IrCoSrB$_{2}$ (space group No. 119) was studied in DFT (r2SCAN), where its average volume of strontium atoms by Bader partitioning equals 18.4 Å3, its average volume of cobalt atoms by Bader partitioning equals 12.4 Å3, its average volume of iridium atoms by Bader partitioning equals 20.2 Å3 and its average volume of boron atoms by Bader partitioning equals 12.2 Å3.
Ag$_{2}$RhMg (space group No. 123) was studied in DFT (r2SCAN), where its EFG V$_{zz}$ (Ag) equals 8.66 ×10²¹ V/m² and its quadrupole asymmetry parameter for silver equals 0.17.
VAu2Zn (space group P4/mmm) was studied in DFT (r2SCAN), where its maximum local spin magnetic moment μ$_{spin}$ within a sphere equals 2.18 Bohr magnetons.
CuV$_{3}$ (space group No. 65) was studied in DFT (r2SCAN), where its elastic stiffness C11 equals 250 GPa, its elastic stiffness C12 equals 167 GPa, its elastic stiffness C13 equals 142 GPa, its elastic stiffness C22 equals 263 GPa, its elastic stiffness C23 equals 119 GPa and its elastic stiffness C33 equals 297 GPa.
Al$_{5}$MoTi$_{6}$ (space group No. 65) was studied in DFT (r2SCAN), where its plasma energy ħω_p equals 2.04 eV, its root mean square (RMS) electron velocity on the Fermi surface equals 1.79 ×10⁵ m/s, its product of resistivity and mean free path equals 22.6 ×10⁻¹⁶ Ω m², its ω$_{p}$,min equals 1.75 eV, its largest principal plasma frequency equals 2.26 eV and its product of resistivity and electron mean free path along the most favourable axis equals 18.6 ×10⁻¹⁶ Ω m².
Within DFT (r2SCAN), AuTi$_{2}$B$_{2}$ (space group No. 65) is found to have a G-modulus of 133 GPa, a Young's modulus E of 327 GPa, a Poisson ratio of 0.23, a theoretical density of 8.88 g cm⁻³, a bulk modulus under hydrostatic loading of 202 GPa and an elastic anisotropy (universal index) of 0.81.
C$_{7}$H$_{12}$N$_{12}$O$_{4}$S (space group No. 2) was studied in r2SCAN+rVV10 shifted to the HSE06 gap, where its photon energy hν at the 1 per micron onset of direct absorption equals 3.64 eV, its calculated absorption threshold measured from the band-gap energy equals 0.08 eV, its photon energy hν at the 10 per micron onset of direct absorption equals 3.71 eV, its direct optical absorption coefficient α at λ = 589 nm equals 0.00 per μm and its photovoltaic efficiency limit of a 0.5 μm film from direct optical transitions equals 0.8 %.
Within DFT (r2SCAN), LaPt3As (space group P4/nmm) is found to have a partial DOS of La 5d states at E$_{F}$ per eV and La atom of 0.40, a partial DOS of La 4f states at E$_{F}$ per eV and La atom of 0.061, a partial DOS of Pt 5d states at E$_{F}$ per eV and Pt atom of 0.23, a partial DOS of As 4s states at E$_{F}$ per eV and As atom of 0.033 and a partial DOS of As 4p states at E$_{F}$ per eV and As atom of 0.24.
Within DFT (r2SCAN), AgCuMgY (space group No. 216) is found to have an Y 4d orbital occupancy per atom of 2.6, a mean energy of the filled yttrium 4d states measured from the Fermi level of -1.89 eV, a Cu 3d orbital occupancy per atom of 9.8, a mean energy of the filled copper 3d states measured from the Fermi level of -2.88 eV, an Ag 4d orbital occupancy per atom of 9.8 and a mean energy of the filled silver 4d states measured from the Fermi level of -5.34 eV.
V$_{3}$ScO$_{9}$ (space group No. 15) was studied in DFT (r2SCAN), where its incompressibility equals 34 GPa.
Au$_{2}$SiS$_{3}$ (space group No. 58) was studied in r2SCAN+rVV10, where its average volume of gold atoms by Bader partitioning equals 24.8 Å3, its average volume of silicon atoms by Bader partitioning equals 5.9 Å3 and its average volume of sulfur atoms by Bader partitioning equals 26.5 Å3.
Within DFT (r2SCAN), YCa$_{3}$S$_{4}$ (space group No. 65) (remark: metallic, and in good metals electrons carry most of the heat) is found to have a B/G of 1.45, a longitudinal acoustic velocity of 6.56 km s⁻¹, a transverse sound velocity of 3.93 km s⁻¹, a v$_{m}$ of 4.35 km s⁻¹, a Debye temperature of 460 K and a glass limit of κ$_{lat}$ of 1.0 W/mK.
Ni$_{5}$VP$_{6}$O$_{24}$ (space group No. 146) was studied in r2SCAN+U, where its G-modulus equals 50.6 GPa, its Young's modulus E equals 132 GPa, its Poisson ratio equals 0.30, its theoretical density equals 3.60 g cm⁻³, its bulk modulus under hydrostatic loading equals 110 GPa and its elastic anisotropy (universal index) equals 0.09.
Within DFT (r2SCAN), AuSc$_{6}$P$_{2}$Se$_{3}$ (space group No. 12) is found to have an imaginary part of the dielectric constant due to interband transitions at 3 eV of 7.0 and an imaginary part of the dielectric constant due to interband transitions at 5 eV of 8.8.
BiSn$_{2}$Sc$_{6}$Te$_{3}$ (space group No. 12) was studied in r2SCAN+rVV10, where its unscreened Drude plasma energy equals 3.03 eV, its smallest principal Drude plasma energy ħω_p equals 2.95 eV, its lowest plasmon energy equals 15.76 eV, its absorptance averaged over the solar spectrum in the opaque limit equals 57 %, its T$_{vis}$ of a 10 nm film equals 34 % and its hyperbolic spectral bandwidth Δ(ħω) equals 0.00 eV.
FeMgP$_{2}$O$_{7}$ (space group No. 2) was studied in hybrid DFT (HSE06), where its calculated VBM–CBM gap equals 4.32 eV.
Within r2SCAN+rVV10, Np$_{2}$ZnRb$_{2}$S$_{6}$ (space group No. 12) is found to have a formation energy per atom of -1.54 eV/atom.
TiCo10B3 (space group Fm-3m) was studied in DFT (r2SCAN), where its partial DOS of Ti 3d states at E$_{F}$ per eV and Ti atom equals 0.42, its partial DOS of Co 3d states at E$_{F}$ per eV and Co atom equals 0.86 and its partial DOS of B 2p states at E$_{F}$ per eV and B atom equals 0.18.
SrFe$_{3}$P$_{4}$O$_{14}$ (space group No. 14) was studied in r2SCAN+U, where its maximum local spin magnetic moment μ$_{spin}$ within a sphere equals 3.50 Bohr magnetons, its mean spin-splitting energy over the uppermost 1 eV of the occupied bands equals 0.003 eV, its splitting between spin-up and spin-down bands averaged over the bottom 1 eV of empty states equals 0.005 eV and its stabilization energy of the best altermagnetic state over the best competing magnetic state equals 0.4 meV per magnetic atom.
HgCr(SeO4)2 (space group C2/m) was studied in r2SCAN shifted to the HSE06 gap, where its calculated absorption threshold measured from the band-gap energy equals 0.34 eV, its photon energy hν at the 10 per micron onset of direct absorption equals 1.56 eV, its direct optical absorption coefficient α at λ = 589 nm equals 0.00 per μm and its photovoltaic efficiency limit of a 0.5 μm film from direct optical transitions equals 14.6 %.
Within DFT (r2SCAN), AuNiFe (space group No. 44) is found to have a formation energy per atom of 0.01 eV/atom.
IrRhNiZr (space group No. 47) was studied in DFT (r2SCAN), where its d ln M/d ln V equals 7.81 and its bulk modulus under hydrostatic loading equals 224 GPa.
Sr2ZrOsO6 (space group C2/m) was studied in DFT (r2SCAN), where its N(E$_{F}$) with SOC equals 0.23 per eV per atom.
V$_{2}$OF$_{7}$ (space group No. 7) was studied in hybrid DFT (HSE06), where its calculated smallest direct band-gap energy E$_{g}$,dir equals 3.11 eV.